InH2Cl + SiH4 → InH3 + SiH3Cl (gas-phase ligand exchange) / ωB97X-D3(BJ) / newly formed In–H bond distance in product 1 1.72 Å / MBO of the newly formed In–H bond in product 1 0.96 / Hirshfeld charge of In in the first product 0.45 e / length of the new silicon–chlorine bond in the second reaction product 2.05 Å / second-product Mayer bond order for the newly created Si–Cl bond 1.13 / partial atomic charge of silicon in the second product (Hirshfeld method) 0.34 e
InF3 + SiH(CH3)3 → InHF2 + SiF(CH3)3 (gas-phase ligand exchange) / ωB97X-D3(BJ) / newly formed In–H bond distance in product 1 1.68 Å / MBO of the newly formed In–H bond in product 1 0.96 / Hirshfeld charge of In in the first product 0.80 e / length of the new silicon–fluorine bond in the second reaction product 1.62 Å / second-product Mayer bond order for the newly created Si–F bond 1.07 / partial atomic charge of silicon in the second product (Hirshfeld method) 0.45 e